NaNiH3 (No. 221) (T = 300 K) was studied in DFT (r2SCAN), where its phonon frequency at which cumulative κ_lat reaches 50% of the total equals 148 cm-1 and its phonon frequency at which cumulative κ_lat reaches 90% of the total equals 231 cm-1.